First-principles data

rhombohedral BiSb2Te4 [R-3m], free-standing 2D crystal, 1 monolayer by HSE03 → work function 4.27 eV
intermetallic Pd3AuSn, slab model of the (001) surface, thickness: approx. 9 Å, indexing: ordered cell, substitution: In for outermost Sn by HSE06 → work function 4.82 eV
hexagonal intermetallic Ca3Pt2In3(10-10) surface [P-62m], 19.1 Å thick layer by optB88-vdW → work function 3.13 eV
trigonal HfNbCN(11-20) surface [P3m1], 7.8 Å thick layer by MS1 → work function 3.93 eV
Ta4InSe4S4 [F-43m], (001) surface, 15.6 Å film by PBEsol → work function 4.65 eV
NbNi2 [Cmcm], (110) surface, 7.7 Å film by HSE06 → work function 3.52 eV
Mn2Ga2Si [P-3m1], (0001) surface, 10.0 Å film by HSEsol (remark: doubtful) → work function 4.99 eV
tetragonal intermetallic Sc3RhCo2(110) surface [P4/mmm], 8.8 Å thick layer by r2SCAN → work function 4.09 eV